Simulation summary

When W3VC4 (tungsten vanadium carbide) [#187] is calculated with PET-OMat-S (machine-learned potential), the elastic constant C44 is 198.4 GPa, the Poisson's ratio (Hill average) is 0.233, the longitudinal speed of sound in a polycrystal is 7.092 km/s, the transverse speed of sound in a polycrystal is 4.187 km/s and the elastic Debye temperature is 635.4 K.